First-principles data

With MS-PBEl, we obtain for the (001) surface of Ag2ClF2 (Fddd) (7.1 Å film) a work function of 6.20 eV.
With r2SCAN meta-GGA, we obtain for the Y_{Hf} defect in a sheet of HfTeSe₄ (with 16.7% yttrium) (remark: doubtful) a work function of 6.09 eV.
With r2SCAN+D4, we obtain for the In_{Sb}⁰ defect (site 1 of 3) in monoclinic In₃Al₄As₄Sb₃ (Cm) (supercell of 42 atoms) (remark: doubtful: the moment doesn't fit the electron count, so bands are partly filled on this k-mesh) a theoretical gap between filled and empty levels of 0.000 eV.
Calculations on the (110) surface of TaNbCo (Fmmm) (4.3 Å film) with HSE06 hybrid DFT yield a density of states within about 0.2 eV of the Fermi level of 0.787 states/eV per atom.
Calculations on the Pd_{Cu} defect in orthorhombic LaCuO₃ (Imma) (site fraction 1/8) with HSE06 hybrid DFT (remark: doubtful: the cells may differ in a second way, such as a distortion that only some of them made, so their differences needn't come from the stated change) yield a substitution energy of -1.96 eV.
Calculations on the P_{Te} defect in tetragonal PbTe₂ (I4/mcm) (site fraction 1/16) with mBEEF yield a substitution energy of 0.88 eV.
With DFT (PBEsol), we obtain for Zr substituting for Ta in Ta3Zn2N (P4132) (1 in 12) a substitution energy of -0.27 eV.
Calculations on the (001) surface plane of scheelite-type LiBiF₄ (8.4 Å thick film) with HSE06 hybrid DFT yield a theoretical band gap of 5.97 eV.
With HSE06 hybrid DFT, we obtain for the Liᵢ⁰ defect in double perovskite NaLa₂IrO₆ (40-atom supercell, elemental reference states) (remark: doubtful: it includes the strain energy of another functional's geometry) a defect formation energy of -1.30 eV.
With r2SCAN+D3(BJ), we obtain for the As_{S} defect (site 5 of 5) in trigonal ordered Hf₀.₅Zr₀.₅S₁.₂₅Se₀.₇₅ (P3m1) (site fraction 1/15) a net spin moment of the cell of 1 μB and a largest spin moment on one atom of 0.392 μB.
With HSE06 hybrid DFT, we obtain for the Cd_{Ag} defect in tetragonal LaY₄Ag (P4/mmm) (site fraction 1/4) a density of states within about 0.4 eV of the Fermi level of 1.168 states/eV per atom.
With HSE06 hybrid DFT, we obtain for Se substituting for Cl (1-fold site) in K4Ru2OCl10 (I4/mmm) (1 in 20) a substitution energy of 0.82 eV.